{"compound": "free pair of neutral molybdenum and lead atoms", "system": "lowest electronic state found", "method": "scalar-relativistic r2SCAN", "highest occupied orbital energy (2.6 Å apart) [eV]": -4.18}